First-principles data

N2H4 adsorbed on α-quartz SiO2(0001) with 9.7 × 10¹⁴ geminal silanols per cm², molecularly adsorbed at 0.70 per nm² by RPBE-D3//r2SCAN+rVV10 (remark: the same calculation in r2SCAN+rVV10 missed its lab check) -> E_ad (negative values indicate attraction to the surface) -0.59 eV
Ta(NMe2)5 adsorbed on hydroxylated bixbyite Y2O3(111), with 3.1 bridging OH per nm², molecularly adsorbed at 0.52 per nm² by RPBE-D3//r2SCAN+rVV10 (remark: not checked against measurements) -> E_ad (negative values indicate attraction to the surface) -1.01 eV
SiH2Br2 adsorbed on Si-terminated Mo3Si(110) by r2SCAN+rVV10//rev-vdW-DF2 (remark: the same calculation in rev-vdW-DF2 missed its lab check; some starts fell apart, so it may be short-lived) -> adsorption energy, with more negative values meaning stronger binding -1.78 eV, formation energy E_f with respect to gaseous HBr, SiH4 and H2 -3.38 eV
InCl3 adsorbed on Si0.5Ge0.5(100)-(2×1), with one H on each dimer atom, coverage 0.82 per nm², intact by rev-vdW-DF2//r2SCAN+rVV10 (remark: not checked against measurements; one random arrangement of the alloy; counts from the monomer, though the vapour can be largely dimers; at best metastable, as a reacted form is lower in r2SCAN+rVV10) -> E_ad (negative values indicate attraction to the surface) -0.73 eV
Ta(NtBu)(NEt2)3 adsorbed on fluorinated wurtzite ZnO(10-10), with 11.9 F per nm², molecularly adsorbed at 0.50 per nm² by HSE06-D3//r2SCAN+rVV10 (remark: not checked against measurements; the surface is metastable, as it has a lower form; a bond of the surface opens) -> E_ad (negative values indicate attraction to the surface) -2.22 eV
NO* on Co(0001) by rev-vdW-DF2 (remark: this method missed its lab check) -> adsorption energy, with more negative values meaning stronger binding -2.67 eV, formation energy E_f with respect to gaseous NH3, H2O and H2 1.54 eV
EtCOOH adsorbed on bare CoSi2(111), ending in a Si-Co-Si trilayer, coverage 0.91 per nm², intact by rev-vdW-DF2 (remark: not checked against measurements; at best metastable, as a reacted form is lower in r2SCAN+rVV10) -> E_ad (negative values indicate attraction to the surface) -0.88 eV
GaMe3 adsorbed on bare α-MoO3(010), coverage 0.77 per nm², intact by HSE06-D3//r2SCAN+rVV10 (remark: not checked against measurements; the gap nearly closes, so it's sensitive to the cell and method; at best metastable, as a reacted form is lower in r2SCAN+rVV10) -> E_ad (negative values indicate attraction to the surface) -0.45 eV
HfCp2Me2 adsorbed on Si(100)-(2×1), with one Cl on each dimer atom, molecularly adsorbed at 0.85 per nm² by rev-vdW-DF2//r2SCAN+rVV10 (remark: not checked against measurements; at best metastable, as a reacted form is lower in r2SCAN+rVV10) -> E_ad (negative values indicate attraction to the surface) -0.46 eV
AlMe2Cl adsorbed on hydroxylated α-Al2O3(0001), with 15.3 bridging OH per nm², coverage 0.73 per nm², intact by rev-vdW-DF2//r2SCAN+rVV10 (remark: not checked against measurements; counts from the monomer, though the vapour can be largely dimers) -> E_ad (negative values indicate attraction to the surface) -1.80 eV
SiH2I2 adsorbed on amorphous Si3N4 (NH2: 4.3 nm⁻², NH: 4.3 nm⁻²), molecularly adsorbed at 0.86 per nm² by rev-vdW-DF2//r2SCAN+rVV10 (remark: not checked against measurements; partly dissociated, with a bond stretched by over 18%; one small patch, and a learned potential made the glass; the surface is metastable, as it has a lower form) -> E_ad (negative values indicate attraction to the surface) -0.92 eV
ZnMe2 adsorbed on bare monoclinic ZrO2(-111), molecularly adsorbed at 0.75 per nm² by rev-vdW-DF2//r2SCAN+rVV10 (remark: not checked against measurements) -> E_ad (negative values indicate attraction to the surface) -0.78 eV
Ti(OMe)4 adsorbed on bare NiSi(010), in the setting Pnma, whose b is the shortest axis, molecularly adsorbed at 0.89 per nm² by r2SCAN+rVV10 (remark: not checked against measurements; partly dissociated, with a bond stretched by over 18%; the thin slab distorts; counts from the monomer, though the vapour can be largely dimers; the surface is metastable, as it has a lower form) -> E_ad (negative values indicate attraction to the surface) -3.63 eV
TaF5 on clean W(110), molecularly adsorbed at 0.88 per nm² by r2SCAN+rVV10 (remark: this method missed its lab check; counts from the monomer, though the vapour can be largely dimers; at best metastable, as a reacted form is lower in r2SCAN+rVV10) -> E_ad (negative values indicate attraction to the surface) -2.23 eV
O2 on amorphous HfO2 with fluorine at 6.7 per nm², molecularly adsorbed at 0.84 per nm² by ωB97M-V//r2SCAN+rVV10 (remark: not checked against measurements; one small patch, and a learned potential made the glass; the surface is metastable, as it has a lower form) -> E_ad (negative values indicate attraction to the surface) -0.28 eV
surface-bound MoI3 on silicon-terminated Mo5Si3(110) by rev-vdW-DF2 (remark: this method missed its lab check) -> adsorption energy, with more negative values meaning stronger binding -5.90 eV, E_form (ref. Mo(s), HI(g), H2(g)) -5.02 eV
O2* on Ru(0001) at an acac precoverage of 1.9 nm⁻², 1.59 nm² cell, acac: acetylacetonate by RPBE//rev-vdW-DF2 (remark: the same calculation in rev-vdW-DF2 missed its lab check on clean surfaces; an adsorbed state may be short-lived) -> adsorption energy, with more negative values meaning stronger binding -1.41 eV
Ti(NMe2)4 adsorbed on 4H-SiC(0001), with one OH on each top Si atom, molecularly adsorbed at 1.02 per nm² by r2SCAN+rVV10 (remark: not checked against measurements; an idealized termination) -> E_ad (negative values indicate attraction to the surface) -0.74 eV
CF2 on the bare GaN(10-10) surface, molecularly adsorbed at 1.01 per nm² by RPBE-D3//r2SCAN+rVV10 (remark: not checked against measurements; a bond of the surface opens) -> E_ad (negative values indicate attraction to the surface) -2.29 eV
MeSH adsorbed on TiN(111), with a full layer of O in the places of the next N, molecularly adsorbed at 1.08 per nm² by r2SCAN+rVV10 (remark: not checked against measurements; an idealized termination) -> E_ad (negative values indicate attraction to the surface) -0.41 eV
atomic Cl adsorbed on the clean RuAl(110) surface, 1.00 adsorbates per nm² by r2SCAN+rVV10 (remark: this method missed its lab check) -> E_ad (negative values indicate attraction to the surface) -3.80 eV, E_ad referenced to 0.5 Cl2 -2.49 eV
surface-bound SiCl4 on silicon-terminated NiSi2(111) by RPBE//rev-vdW-DF2 (remark: the same calculation in rev-vdW-DF2 missed its lab check) -> adsorption energy, with more negative values meaning stronger binding 0.23 eV, formation energy E_f with respect to gaseous HCl, SiH4 and H2 -2.52 eV
Al(CH3CH(CH2)CH3)2(CH3) adsorbed on Al-terminated Al3Ta(110) by optB88-vdW//rev-vdW-DF2 (remark: the same calculation in rev-vdW-DF2 missed its lab check; a bond is so stretched that an adsorbate may be little more than its pieces) -> adsorption energy, with more negative values meaning stronger binding -1.52 eV, E_form (ref. Al(s), CH4(g), H2(g)) 4.16 eV
atomic N adsorbed on bare Cu(111), coverage 1.14 per nm² by vdW-DF2 (remark: the same calculation in r2SCAN+rVV10 missed its lab check) -> E_ad (negative values indicate attraction to the surface) -3.54 eV, E_ad referenced to 0.5 N2 1.58 eV
SiBr3Cl adsorbed on Mo/Si-terminated tetragonal MoSi2(110) by RPBE//rev-vdW-DF2 (remark: the same calculation in rev-vdW-DF2 missed its lab check) -> adsorption energy, with more negative values meaning stronger binding -0.93 eV, formation energy relative to HCl(g), SiH4(g), HBr(g) and H2(g) -3.58 eV
RhH(PF3)4 on Al/Rh-terminated RhAl(110) in the presence of preadsorbed CH3CH(CH2)CH3 (1.7 × 10¹⁴ cm⁻²), slab cell with a surface area of 1.77 nm² by optB88-vdW//rev-vdW-DF2 (remark: the same calculation in rev-vdW-DF2 missed its lab check on clean surfaces) -> adsorption energy, with more negative values meaning stronger binding -1.08 eV, change in E_ads with respect to the pristine surface (positive = less strongly bound) -0.30 eV
TiI4 on clean anatase TiO2(101), molecularly adsorbed at 0.86 per nm² by rev-vdW-DF2//r2SCAN+rVV10 (remark: not checked against measurements) -> E_ad (negative values indicate attraction to the surface) -1.44 eV
O3* on Ir(211) by rev-vdW-DF2 (remark: this method missed its lab check; a stray imaginary mode, so a lower structure may lie near; some starts fell apart, so it may be short-lived) -> adsorption energy, with more negative values meaning stronger binding -3.58 eV, formation energy with H2O(g) and H2(g) as reference states 5.01 eV
SiH2F2* on Mo(321) by r2SCAN+rVV10//rev-vdW-DF2 (remark: the same calculation in rev-vdW-DF2 missed its lab check; some starts fell apart, so it may be short-lived) -> adsorption energy, with more negative values meaning stronger binding -2.33 eV, formation energy E_f with respect to gaseous HF, SiH4 and H2 -4.94 eV
H2_ad on the rhodium (111) facet already bearing Cp ligands at a surface density of 1.3 nm⁻², slab cell with a surface area of 1.57 nm² by RPBE//rev-vdW-DF2 (remark: the same calculation in rev-vdW-DF2 missed its lab check on clean surfaces; it may split as it lands) -> adsorption energy, with more negative values meaning stronger binding -0.13 eV
atomic O adsorbed on θ-TaN(0001), with a full layer of NH in the places of the next N, 1.12 adsorbates per nm² by vdW-DF2 (remark: not checked against measurements; an idealized termination; a bond of the surface opens) -> E_ad (negative values indicate attraction to the surface) -6.14 eV, E_ad referenced to 0.5 O2 -3.45 eV
O2 on the Si-terminated IrSi(011) surface (axes b < a < c) by RPBE//rev-vdW-DF2 (remark: the same calculation in rev-vdW-DF2 missed its lab check; some starts fell apart, so it may be short-lived) -> adsorption energy, with more negative values meaning stronger binding -1.66 eV, formation energy with H2O(g) and H2(g) as reference states 3.06 eV